First-principles data

Lu6MgNi2 (Immm) by r2SCAN => theoretical density 9.39 g/cm^3, cohesive energy E_c 4.33 eV/atom, density of states at the Fermi level 0.893 per eV per atom
Mn₅F₁₂ (#149) by r2SCAN+U => theoretical density 3.87 g/cm^3, energy relative to competing phases 45 meV/atom
NbRuGe (#46) by r2SCAN => theoretical density 9.62 g/cm^3, energy relative to competing phases -1 meV/atom, cohesive energy E_c 6.01 eV/atom, density of states at the Fermi level 0.60 per eV per atom
nickel(IV) oxide (NiO₂) (#166) by r2SCAN => theoretical density 4.89 g/cm^3, cohesive energy E_c 4.33 eV/atom